Compound  Symmetry  Case  Theory  Remark  Result
La2YScO6  P-6m2  -  vdW-DF3-opt2  -  mean electron effective mass 0.55 m_e
CsInW2O8  P-3m1  -2% biaxial strain in the (10-10) plane  DFT-PBEsol  -  lowest optical phonon at the zone centre (negative if imaginary) -37.79 cm⁻¹; mean electronic relative permittivity 2.900; long-wavelength refractive index (mean over directions) 1.703
Cs2Rb2BeP2 (cesium rubidium beryllium phosphide)  R-3m  -  DFT-PBEsol  -  formation energy -0.35 eV/atom
intermetallic Zn3Sc2Os  P4/mmm  fixed Mg3Sc2Os cell  vdW-DF3-opt1  -  density of states within about 0.2 eV of the Fermi level 0.456 states/eV per atom
NiO6ScSiY  R3  -  TASK  -  largest spin moment on one atom 1.719 μB
Ba4SeTe3  Cmmm  -1.6% (001) biaxial strain  DFT-PBEsol  without LO-TO splitting  highest zone-center phonon frequency 125 cm-1
Al2AsGa2N3  Cm  -  hybrid DFT (HSE06)  -  formation energy -0.52 eV/atom
Pb2SnS3 (lead tin sulfide)  Immm  -  DFT-PBEsol  -  volume 25.0 Å³/atom
Sc6AlN7 (scandium aluminum nitride)  Immm  -  hybrid DFT (HSE06)  -  theoretical smallest direct gap 1.456 eV
intermetallic AuCu5Sn2  Amm2  -  optB86b-vdW  -  theoretical band gap 0.00 eV
intermetallic La3Cd2  I4/mmm  -  DFT (r2SCAN)  -  formation energy -0.29 eV/atom
Hf3ZrO8  P1  -  DFT-PBEsol  -  bulk modulus 218 GPa